HCHO* on Ru(0001) bearing 3.1 pre-adsorbed N,N′-dimethylacetamidinate (Me-amd) ligands per nm², 1.59 nm² cell, Me-amd: N,N'-dimethylacetamidinate; r2SCAN+rVV10//rev-vdW-DF2 (remark: the same calculation in rev-vdW-DF2 missed its lab check on clean surfaces); adsorption energy E_ads (negative = bound) -1.44 eV
TS1 for aqueous acid hydrolysis of the Si-N bond in the silicon nitride cluster Si(NH2)2(OH)-NHSiH3 with H3O⁺, 1 further explicit water, etchant at 1 mol/L, associative path; at this point: Si-O forms; ωB97M-V/SMD//B3LYP-D4; Wiberg bond index of the Si–N bond to the leaving group 0.77; IAO charge on the central Si atom 1.80 e; IAO charge on the leaving N -1.21 e; WBI of the forming Si–O bond 0.18
pre-reactive complex for gas-phase ligand exchange between TaH2I3 and AlH3 to form TaH3I2 and AlH2I, S = 0; r2SCAN-D4//ωB97X-D3(BJ) (remark: not checked against measurements); ΔH_298 with respect to the isolated reactants -137.0 kJ/mol
CuAu-ordered GaAlAs2 (P-4m2), Fe on Al's site, an ordered alloy, with the pure elements as reservoirs; r2SCAN with HSE06 band edges (remark: not checked against measurements); formation energy for EF in the middle of the band gap 1.97 eV; defect charge state q (EF at midgap) -1 e
monoclinic hafnium oxide (P21/c), (Ca_{Hf}–N_{O}) defect complex, charge +1, spin 1, on the O site with 3 Hf at a mean 2.08 Å, about C1 symmetry, nucleus: Hf with 6 O at 2.04 to 2.20 Å and 1 N at 2.30 Å, 2.3 Å from the atom with the most spin; PBEsol on HSE06 geometries; net spin within the atom's Voronoi cell 0.021 electrons
amorphous InGaZnO4 surface with OH at an areal density of 6.9 nm⁻², C atom (in C5H8InO3; bonded to 3 H and C; one of 2 alike) of the adsorbed product of the step O-In(acac)2* + H2O → O-In(OH)(acac)* + Hacac (earlier: In(acac)3 binds at O-H and loses acac as Hacac), surface coverage 0.86 nm⁻²; HSE06 ΔSCF on r2SCAN+rVV10 geometries (remark: not checked against measurements; one small patch, and a learned potential made the glass; the surface is metastable, as it has a lower form; the product may have lower forms); core-level C 1s binding-energy shift (relative to C bonded to 3 H and C in gaseous In(acac)3) -1.13 eV
interstitial Co in amorphous Zn2SiO4, in charge state +2, mean value across supercells; HSE06 on r2SCAN geometries (remark: not checked against measurements; a learned potential made the glass); diffusion barrier for 10 Å of travel starting at the global-minimum site 1.99 eV
Si–O bond cleavage in SiF3-OTi(OH)3 (titanium silicate cluster model) by HF with H3O⁺ in aqueous solution, explicit solvation by 3 extra waters, 1 molar etchant in preassociated form, associative channel, distinct from the lowest channel identified; LC-ωPBE-D3(BJ)/SMD//B3LYP-D4 (remark: this method missed its lab check; the metal has fewer neighbors than in many solids, so may react far more easily than its film; the metal may hold too few waters; forms with a further bridge, which can be much lower, were left out); ΔG‡(25 °C, largest rise from reactants or any earlier minimum) 34.6 kJ/mol
gaseous InCpMe2, name: (cyclopentadienyl)dimethylindium; G0W0@ωB97X-D3(BJ)//ωB97X-D3(BJ) (remark: not checked against measurements); electron binding energy of occupied level 8, numbered downward from the highest with degenerate levels taken together 17.0 eV; electron binding energy of occupied level 9, numbered downward from the highest with degenerate levels taken together 17.6 eV; electron binding energy of occupied level 10, numbered downward from the highest with degenerate levels taken together 21.5 eV; electron binding energy of occupied level 11, numbered downward from the highest with degenerate levels taken together 21.9 eV; electron binding energy of occupied level 12, numbered downward from the highest with degenerate levels taken together 23.9 eV; electron binding energy of occupied level 13, numbered downward from the highest with degenerate levels taken together 24.0 eV
Ir(c-C(CHCH3)CHCHCHCH)(CO)2* → Ir(CO)2* + c-C(CHCH3)CHCHCHCH* on Ir(111); harmonic transition-state theory on optB88-vdW//rev-vdW-DF2 (remark: the same calculation in rev-vdW-DF2 missed its lab check on barriers; an adsorbate's ring lies on the surface, and has nearly left its metal); log10(kf/s⁻¹) at 200 °C 6.5; log10(kf/s⁻¹) at 300 °C 7.7; log10(kf/s⁻¹) at 400 °C 8.5
a-InGaO (In:Ga = 1:5), O atom (bonded to 1 In and 2 Ga; 3.24 Å from the defect) at an O vacancy holding two H (charge +2; as one H on metal and a hydroxyl; the missing O was bonded to 1 In and 2 Ga; nearest metals Ga at 1.8 Å, Ga at 1.9 Å, In at 2.3 Å, Ga at 3.1 Å and Ga at 3.3 Å); DFT (r2SCAN) (remark: such values missed their lab check; a learned potential made the glass); C_Q (e²qQ/h) of ¹⁷O 5.13 MHz; electric field gradient asymmetry parameter 0.84
H_i defect in amorphous In-Ga-Zn oxide, cation ratio In:Ga:Zn = 4:2:3, realization no. 3 of the 168-atom cell; HSE06 + transition-state theory with r2SCAN prefactors (remark: a learned potential made the glass; the activation energy is too high, to judge by measurements; corrected for the glass's own relaxation); log10 of the diffusion prefactor in cm²/s (charge +1, 100 to 400 °C) -0.9
clean Ti(0001), ordered monolayer of the phosphonic acid C18H39O3P (R-PO(OH)2 → RPO3H* + ½ H2, R = octadecyl), 2-molecule cell, 3.85 molecules/nm²; optB88-vdW on rev-vdW-DF2 geometries (remark: this kind of calculation missed its lab check; r2SCAN+rVV10's magnetism here may be an artefact; such changes were mostly too negative; noisy by about 0.05 eV; a packing that reacted further is lower, so the layer may not last; without spin, though the layer may be magnetic); change in work function after coating (Δφ) -2.22 eV
clean Co(0001), N atom (in NH2; bonded to 2 H, and to 2 Co of the surface) of the adsorbed product of the step NH3 → NH2* + H* (NH3 dissociates at a bond to H), surface coverage 1.19 nm⁻²; RPBE ΔSCF on r2SCAN+rVV10 geometries (remark: not checked against measurements; the product may have lower forms); work-function-corrected N 1s binding energy shift vs. N with 3 bonded H neighbours in NH3 vapour (Φ of the adsorbate-free surface added) -3.01 eV
unsupported (010) thin film of brookite-phase TiO2 with 6 cation layers, HF adsorbed on both surfaces at 2 per 47 Å² each, indexed to lattice parameters 9.2, 5.4 and 5.1 Å; r2SCAN+rVV10 (remark: not checked against measurements; these methods wrongly put other TiO2 phases below rutile); formation energy from bulk rutile (P42/mnm) and free HF molecules at 0 K 22.7 meV per cation; bulk transformation energy from rutile (P42/mnm) to the polymorph from which the slab was cut -15.8 meV per cation
SiO2 (P3121), cleavage on the (10-10) plane, α-quartz structure, cut between atomic planes 0.61 Å apart, with Si outermost on one side and O on the other; DFT (r2SCAN) (remark: not checked against measurements); peak tensile stress in unrelaxed cleavage 58.0 GPa; displacement jump at peak traction 0.72 Å
Ga2O3 in the amorphous state, O atom (bonded to 3 Ga; 2.96 Å from the defect) at an O vacancy holding two H (charge +2; as one H on metal and a hydroxyl; the missing O was bonded to 3 Ga; nearest metals Ga at 1.8 Å, Ga at 1.9 Å, Ga at 2.3 Å, Ga at 3.0 Å and Ga at 3.7 Å); HSE06 on r2SCAN geometries (remark: such values missed their lab check; a learned potential made the glass); C_Q (e²qQ/h) of ¹⁷O 6.53 MHz
gaseous HfF2(NH3), name: amminedifluorohafnium; G0W0@ωB97X-D3(BJ)//ωB97X-D3(BJ) (remark: not checked against measurements; the spin-orbit correction may lower a closed shell slightly too much); electron binding energy of occupied level 1, numbered downward from the highest with degenerate levels taken together 6.2 eV; electron binding energy of occupied level 2, numbered downward from the highest with degenerate levels taken together 13.7 eV; electron binding energy of occupied level 3, numbered downward from the highest with degenerate levels taken together 14.0 eV; electron binding energy of occupied level 4, numbered downward from the highest with degenerate levels taken together 14.5 eV; electron binding energy of occupied level 5, numbered downward from the highest with degenerate levels taken together 15.1 eV; electron binding energy of occupied level 6, numbered downward from the highest with degenerate levels taken together 15.4 eV
amorphous In-Ga-Zn oxide (In:Ga:Zn = 2:1:3), Zn atom (bonded to 4 O; 2.83 Å from the defect) at an O vacancy (charge +2; the missing O was bonded to 3 In and 1 Zn; nearest metals In at 2.2 Å, Zn at 2.4 Å, In at 2.4 Å, In at 2.5 Å and Zn at 2.8 Å); HSE06 on r2SCAN geometries (remark: such values missed their lab check; a learned potential made the glass); ⁶⁷Zn quadrupole coupling constant (C_Q) 22.2 MHz
Si-Br bond scission by HF in the halogen-etched Si model cluster Si(SiH3)3-Br in water, with 4 extra explicit water molecules and 1 M etchant, via an associative route; LC-ωPBE-D3(BJ)/SMD//B3LYP-D4 (remark: this method missed its lab check; no saddle was found, so a constrained structure stands in for it; in ωB97M-V/SMD it lies below a neighboring minimum, so is no barrier from that side); free energy of TS1 (Si–F formation with H transfer) relative to the isolated reactants at 25 °C 32.4 kJ/mol
nitrogen loss from adsorbed HfNF2 (HfNF2* → HfF2* + N*) on the Hf/N-terminated HfN(100) slab; rev-vdW-DF2 (remark: this method puts whole depositions too far uphill); ΔE of reaction with adsorbates at infinite separation 2.26 eV
titanium disilicide (TiSi2) (Cmcm), (N_{i}–V_{Si}) defect complex, vacancy on the 4c Si site whose nearest neighbor is Si at 2.51 Å, in a hole beside the vacant site; RPBE + defect scattering theory (remark: not checked against measurements); orientationally averaged specific residual resistivity (dilute limit) 72.6 μΩ cm per at.%
hexagonal gallium nitride, (In_{Ga}–Ga_{i}) defect complex, charge +1, atom: In with 4 N at 2.10 to 2.16 Å, part of the defect; HSE06 ΔSCF on r2SCAN geometries (remark: such values missed their lab check, which had only other elements); ΔEB(In 3d) relative to In_Ga (q = 0) 0.59 eV
tetragonal rutile tin dioxide, P_{O}, charge state +3, off-site P (interstitial–vacancy-like), free-carrier scattering neglected, defect concentration 1×10²⁰ cm⁻³; PBEsol (partly with r2SCAN force constants) + T-matrix and Boltzmann transport (remark: the same calculation in r2SCAN missed its lab check on dopants that give free carriers; the defect's scattering is probably a little low); avg. phonon-defect scattering rate (ΔIFC only, f = 1.5 THz) 63 ns⁻¹; avg. phonon-defect scattering rate (ΔIFC only, f = 2 THz) 210 ns⁻¹; avg. phonon-defect scattering rate (ΔIFC only, f = 3 THz) 160 ns⁻¹; avg. phonon-defect scattering rate (ΔIFC only, f = 4 THz) 190 ns⁻¹; avg. phonon-defect scattering rate (ΔIFC only, f = 6 THz) 170 ns⁻¹; avg. phonon-defect scattering rate (ΔIFC only, f = 8 THz) 190 ns⁻¹
free-standing α-Al2O3(0001) thin film (corundum, R-3c, 7 cation layers), indexed on a 4.8 × 4.8 × 13.0 Å cell, 2×2 supercell, clean, 1 La substituting for Al per 78 Å² cell in the outermost cation layer; one-shot HSE06 on r2SCAN+rVV10 orbitals and geometries (remark: not checked against measurements; the k-mesh can miss a band edge); ionization energy (IE) on the side nearer the dopant atoms 5.83 eV; ionization energy at the surface far from the dopants 7.27 eV
GaAl7N8 (Cm), Pd_{Al}, atomically ordered alloy, substitution at the 2a Wyckoff site, 4 neighbouring N atoms, average site–N distance 1.90 Å; G₀W₀@r2SCAN + r2SCAN relaxation energies (remark: less sure for a partly filled d or f shell; an unsure finite-size correction; the host's gap may be too narrow; not converged with the cell's size; not checked against measurements); ε(−2/−3) − Ev 4.73 eV
aluminum phosphide (AlP) (F-43m), cleavage along the (100) plane, fracture surfaces ending in Al and P layers respectively, originally 1.37 Å apart; PBEsol on rescaled r2SCAN geometries (remark: not checked against measurements; may be of another magnetic state); rigid-block cohesive strength estimated at the separation of maximum traction in r2SCAN 31.8 GPa
SiH(ads) on Ti5Si3(0001), mixed Si–Ti termination, simulation cell of 1.44 nm² in the surface plane; r2SCAN+rVV10//rev-vdW-DF2 (remark: not checked against measurements; run without spin, with rev-vdW-DF2's change with spin added); average formation energy per adsorbate at a coverage of 2.8 nm⁻², relative to gas-phase SiH4 and H2 -0.74 eV; average formation energy per adsorbate at a coverage of 6.9 nm⁻², relative to gas-phase SiH4 and H2 -0.79 eV; average formation energy per adsorbate at a coverage of 8.3 nm⁻², relative to gas-phase SiH4 and H2 -0.65 eV; average formation energy per adsorbate at a coverage of 11.1 nm⁻², relative to gas-phase SiH4 and H2 -0.48 eV; average formation energy per adsorbate at a coverage of 12.5 nm⁻², relative to gas-phase SiH4 and H2 -0.43 eV; average formation energy per adsorbate at a coverage of 14.6 nm⁻², relative to gas-phase SiH4 and H2 -0.37 eV
an O vacancy with added S near the interface of amorphous HfO2 on amorphous In3GaZn2O8, 0.1 Å into the amorphous HfO2 from interface 1; hybrid DFT (HSE06) (remark: one site in one model; a metastable level; the glass itself may hold the carrier; the defect moves or rebonds away from this site; includes a wider rearrangement of the stack; this method missed its lab check); E(+6/+5) − EV, with EV of amorphous In3GaZn2O8 2.12 eV
Y2O3 in the amorphous state, reaction Y-O + HBr → Y-Br + H-O of one molecule with one Y-O bond, one 2.2 Å bond, chosen for its low-lying saddle point, between the attacked Y (bonded to 6 O) and the leaving O (bonded to 4 Y, at 92°, 113° and 136° to the bond); PBE0-D3(BJ) on r2SCAN+rVV10 geometries (remark: a learned potential made the glass; the molecule falls apart with no barrier); computed HOMO–LUMO gap of the product cell at Γ 5.87 eV
a-GaZnO (Ga:Zn = 1:2), O atom (bonded to 1 Ga and 3 Zn; 3.06 Å from the defect) at interstitial H (charge -1; as H on metal; nearest metals Zn at 1.6 Å, Ga at 2.9 Å, Zn at 3.0 Å, Zn at 3.2 Å and Ga at 3.4 Å); HSE06 on r2SCAN geometries (remark: such values missed their lab check; a learned potential made the glass; usually not the lowest form at this charge); C_Q (e²qQ/h) of ¹⁷O 1.58 MHz
diamond cubic Si (Fd-3m), Zn on Si's site next to interstitial Ni, charge -1, spin 1/2, about Cs symmetry, nucleus: Zn with 4 Si at 2.31 to 2.52 Å and 1 Ni at 2.38 Å, part of the defect, 2.38 Å from the atom with the most spin; r2SCAN on HSE06 geometries; ⁶⁷Zn quadrupolar coupling constant CQ 33.7 MHz; net spin within the atom's Voronoi cell 0.094 electrons